DFT results

DFT-PBE run on TaW2N3 [P31c], neutral tungsten-site vacancy (V_W) (site 1 of 2), 36-atom cell, from the pure elements finished: defect formation energy = -2.61 eV
DFT-PBEsol run on Ti2MoSi6 [C222], neutral oxygen at an interstitial site (O_i), 36-atom cell, from the pure elements finished: defect formation energy = -0.36 eV
DFT-r2SCAN run on hcp Y [P63/mmc], neutral yttrium vacancy (V_Y), 36-atom cell, from the pure elements finished: defect formation energy = 2.10 eV
DFT-r2SCAN run on rock-salt PbTe, neutral native tellurium interstitial (Te_i), 32-atom cell, Pb-rich (remark: doubtful: it includes the strain energy of another functional's geometry) finished: defect formation energy = 4.22 eV
SevenNet-0 (machine-learned potential) run on Sn2SiGe3 [P3m1], neutral germanium-site vacancy (V_Ge) (next to 1 Ge and 3 Sn), 24-atom cell, from the pure elements finished: defect formation energy = 0.55 eV
PET-OMat-S (machine-learned potential) run on CaRu2Ge2 [I4/mmm], neutral calcium-on-ruthenium antisite (Ca_Ru), 25-atom cell, from the pure elements finished: defect formation energy = 1.86 eV
revPBE run on TlBiS2 [R-3m], neutral sulfur-site vacancy (V_S), 28-atom cell, from the pure elements (remark: doubtful: it includes the strain energy of another functional's geometry) finished: defect formation energy = 1.41 eV
MS2 run on AuGaGeTe4 [I-4], neutral Te on the Au site, 35-atom cell, from the pure elements (remark: doubtful: it includes the strain energy of another functional's geometry) finished: defect formation energy = 1.52 eV
WC run on InAs, neutral arsenic-on-indium antisite (As_In), 32-atom cell, In-rich (remark: doubtful: it includes the strain energy of another functional's geometry) finished: defect formation energy = 2.11 eV
revTPSS run on OsSi [R3], neutral silicon-site vacancy (V_Si) (4-fold site), under +1% of biaxial strain in the (111) plane, 32-atom cell, Si-rich (remark: doubtful: it includes the strain energy of another functional's geometry) finished: defect formation energy = 3.29 eV
AM05 run on Hf6FeGa2 [P-62m], neutral iron-on-hafnium antisite (Fe_Hf) (13-fold site), 27-atom cell, from the pure elements (remark: doubtful: it includes the strain energy of another functional's geometry) finished: defect formation energy = 1.49 eV
SevenNet-l3i5 (machine-learned potential) run on rutile (TiO2), neutral hydrogen at an interstitial site (H_i), 24-atom cell, Ti-rich finished: defect formation energy = 0.20 eV
MACE-MPA-0 (machine-learned potential) run on rhombohedral CrCl3 [R-3], neutral chromium-site vacancy (V_Cr), 32-atom cell, Cl-rich (remark: doubtful: it includes the strain energy of another functional's geometry) finished: defect formation energy = -0.48 eV
r²SCAN+rVV10 run on GeSb2Se2Te2 [R3m], neutral antimony-on-selenium antisite (Sb_Se) (next to 3 Ge), 28-atom cell, from the pure elements (remark: doubtful: it includes the strain energy of another functional's geometry) finished: defect formation energy = 0.77 eV
DFT-PBEsol run on CdZnSeTe [R3m], neutral cadmium-on-zinc antisite (Cd_Zn), 28-atom cell, from the pure elements finished: defect formation energy = 0.17 eV
DFT-PBEsol run on Si5C3Ge2 [C2], neutral Si vacancy (site 2 of 3), 30-atom cell, from the pure elements finished: defect formation energy = 3.66 eV
PET-OMat-S (machine-learned potential) run on HfSi5N8 [I-4], neutral silicon-site vacancy (V_Si) (site 1 of 2), 28-atom cell, from the pure elements finished: defect formation energy = 7.74 eV
LAK run on ZrPtSi2 [Pmc21], neutral Pt vacancy, 32-atom cell, from the pure elements (remark: doubtful: it includes the strain energy of another functional's geometry) finished: defect formation energy = 2.21 eV
DFT-PBE run on PtPd2 [P-3m1], neutral platinum-site vacancy (V_Pt), 24-atom cell, Pd-rich finished: defect formation energy = 0.98 eV
MACE-MPA-0 (machine-learned potential) run on ordered Hf0.5Zr0.5S2, neutral sulfur-site vacancy (V_S) (next to 2 Hf and 1 Zr) in a sheet, 36-atom cell, from the pure elements finished: defect formation energy = 2.31 eV
DFT (LDA) run on NbWTe4 [P-6m2], neutral native tungsten interstitial (W_i), 24-atom cell, from the pure elements (remark: doubtful: it includes the strain energy of another functional's geometry) finished: defect formation energy = 2.06 eV
MACE-MPA-0+D3(BJ) (machine-learned potential) run on Cd3Zn3TeS2Se3 [P31m], neutral tellurium-on-selenium antisite (Te_Se), 36-atom cell, from the pure elements finished: defect formation energy = 0.50 eV
DFT-r2SCAN run on In2Al2P3Bi [Pm], neutral aluminum-on-indium antisite (Al_In) (next to 1 Bi and 3 P), 32-atom cell, from the pure elements finished: defect formation energy = -0.51 eV
DFT-PBE run on TiTa2NbAl12 [Pmmm], neutral aluminum-on-tantalum antisite (Al_Ta), 32-atom cell, from the pure elements finished: defect formation energy = 2.15 eV
DFT-r2SCAN run on Ba2ZrTiO6 [Fm-3m], neutral titanium-site vacancy (V_Ti), 40-atom cell, from the pure elements finished: defect formation energy = 16.48 eV
r²SCAN+D3(BJ) run on BiSbSeTe2 [Cm], neutral hydrogen at an interstitial site (H_i), 30-atom cell, from the pure elements (remark: doubtful: it includes the strain energy of another functional's geometry) finished: defect formation energy = 1.29 eV
DFT-PBE run on ZrTiGe2Si2 [F222], neutral Ge-on-Ti antisite, 36-atom cell, from the pure elements finished: defect formation energy = 3.63 eV
RPBE run on ZrSnTe [P4/nmm], neutral Sn vacancy, 24-atom cell, from the pure elements (remark: doubtful: it includes the strain energy of another functional's geometry) finished: defect formation energy = 0.57 eV
AM05 run on Sc4AlInN6 [Cmmm], neutral aluminum-on-scandium antisite (Al_Sc) (site 1 of 2), 24-atom cell, from the pure elements (remark: doubtful: it includes the strain energy of another functional's geometry) finished: defect formation energy = 2.19 eV
DFT-PBE run on ordered Mg0.5Zn0.5O [R-3m], neutral oxygen-site vacancy (V_O), 28-atom cell, from the pure elements finished: defect formation energy = 5.26 eV
DFT-PBEsol run on CdO [F-43m], neutral native cadmium interstitial (Cd_i), 32-atom cell, O-rich finished: defect formation energy = 3.76 eV
revPBE run on Ga2Al2GeO8 [Cm], neutral aluminum-site vacancy (V_Al) (6-fold site), 26-atom cell, from the pure elements (remark: doubtful: it includes the strain energy of another functional's geometry) finished: defect formation energy = 11.94 eV